Simulation summary

| Crystal | Symmetry | System | Theory | Remark | Lowest principal value of the elastic dipole (positive if it expands the crystal) (charge 0) [eV] | Middle principal value of the elastic dipole (positive if it expands the crystal) (charge 0) [eV] | Highest principal value of the elastic dipole (positive if it expands the crystal) (charge 0) [eV] |
|---|---|---|---|---|---|---|---|
| monoclinic HfO2 | P21/c | La on Hf's site next to Nb on Hf's site, in its lowest form at each charge | DD-r2SCAN | not checked against measurements | 8.8 | 14.5 | 20.6 |